{"formula": "underdense amorphous InGaZnO4 of density 4.75 g/cm³", "case": "metal with a share of the trapped electrons at interstitial H (charge -1; with two electrons trapped on metals)", "xc": "r²SCAN ΔSCF", "remark": "not checked against measurements; a learned potential made the glass; some sites may ionize in a larger cell; most sites include a lasting rearrangement of the glass; most sites are probably less stable than at charge +1", "site-to-site variation (1σ) in the Ga 2p core-level shift across the 5 sites where the atom in question is Ga [eV]": 0.25}